Ru(acac)3 adsorbed on B-precovered Ru(0001) (23.9 B/nm²) (1.59 nm² cell, acac: acetylacetonate) was studied in optB88-vdW//rev-vdW-DF2 (remark: the same calculation in rev-vdW-DF2 missed its lab check on clean surfaces; the search may have missed a lower arrangement of the layer), where its adsorption energy (negative if bound) equals -1.98 eV and its change in adsorption energy from the clean surface (positive if weaker) equals 1.10 eV. EtSH adsorbed on Ge(100)-(2×1), with one SH and one H on each dimer, and every SH on the same side of the row (coverage 0.78 per nm², intact) was studied in rev-vdW-DF2//r2SCAN+rVV10 (remark: not checked against measurements), where its adsorption energy (negative if bound) equals -0.39 eV. Within RPBE-D3//r2SCAN+rVV10, OH adsorbed on the clean α-Al2O3(1-102) surface (coverage 0.82 per nm², intact) (remark: not checked against measurements; the gap nearly closes, so it's sensitive to the cell and method) is found to have an adsorption energy (negative if bound) of -1.74 eV. atomic Cl adsorbed on Si-terminated CoSi2(111) precovered with 5.4 CH3 per nm² (1.12 nm² cell) was studied in rev-vdW-DF2 (remark: this method missed its lab check on clean surfaces; the surface itself rearranges; the layer rearranges into a lower form than its reference), where its adsorption energy (negative if bound) equals -3.74 eV and its change in adsorption energy from the clean surface (positive if weaker) equals -0.52 eV.